Computed values

Formula	Space group	Theory	Result
V₄O₃F₉	C2	r²SCAN+U shifted to the HSE06 gap	refractive index at 9° from [001] at a wavelength of 589 nm 1.45; n (E ∥ b, λ = 589 nm) 2.15; refractive index (589 nm, nearly ⊥ bc plane) 2.23
C₁₃H₁₁N	Pc	r²SCAN+rVV10 shifted to the HSE06 gap	n (E ∥ b, λ = 589 nm) 1.67; index of refraction at 589 nm along a principal axis tilted 34° from a 1.86; refractive index at 30° from [001] at a wavelength of 589 nm 2.57
potassium ruthenate	Pnma	r²SCAN shifted to the HSE06 gap	refractive index along the a axis at 589 nm 1.98; n (E ∥ b, λ = 589 nm) 1.96; index of refraction along c at a wavelength of 589 nm 1.91
Tl₂CeBr₂Cl₄	C2/m	r²SCAN+rVV10 shifted to the HSE06 gap	n (E ∥ b, λ = 589 nm) 2.10; refractive index at 5° from [001] at a wavelength of 589 nm 2.13; refractive index (589 nm, nearly ⊥ bc plane) 2.18
Na3AlTe3	P21/c	r²SCAN+rVV10 shifted to the HSE06 gap	n (E ∥ b, λ = 589 nm) 2.40; index of refraction at 589 nm along a principal axis tilted 51° from a 2.43; refractive index at 22° from [001] at a wavelength of 589 nm 2.45
RbAgBeBr4	P21/m	r²SCAN+rVV10 shifted to the HSE06 gap	index of refraction at 589 nm along a principal axis tilted 54° from a 1.86; n (E ∥ b, λ = 589 nm) 1.86; refractive index at 35° from [001] at a wavelength of 589 nm 1.90
MnSc₃O₇	P2₁	r²SCAN+U shifted to the HSE06 gap	refractive index at 31° from [001] at a wavelength of 589 nm 2.48; n (E ∥ b, λ = 589 nm) 2.80; index of refraction at 589 nm along a principal axis tilted 51° from a 3.58
KEuAsO₄	P2₁/m	r²SCAN shifted to the HSE06 gap	index of refraction at 589 nm almost perpendicular to the ab-plane 1.85; n (E ∥ b, λ = 589 nm) 1.92; index of refraction at 589 nm along a principal axis tilted 9° from a 1.97
Sr₂ClF₃	P3̄m1	r²SCAN shifted to the HSE06 gap	refractive index perpendicular to the c axis at 589 nm 1.62; index of refraction along c at a wavelength of 589 nm 1.60
tungsten hexachloride	R3̄	r²SCAN+rVV10 shifted to the HSE06 gap	refractive index perpendicular to the c axis at 589 nm 2.71; index of refraction along c at a wavelength of 589 nm 2.78
C₁₀H₈Br₂CdCl₂N₂	P2₁/c	r²SCAN+rVV10 shifted to the HSE06 gap	index of refraction at 589 nm along a principal axis tilted 26° from a 1.65; n (E ∥ b, λ = 589 nm) 1.96; refractive index at 26° from [001] at a wavelength of 589 nm 2.02
CsCeMnSe₃	Cmcm	r²SCAN+rVV10 shifted to the HSE06 gap	refractive index along the a axis at 589 nm 2.21; n (E ∥ b, λ = 589 nm) 2.06; index of refraction along c at a wavelength of 589 nm 2.22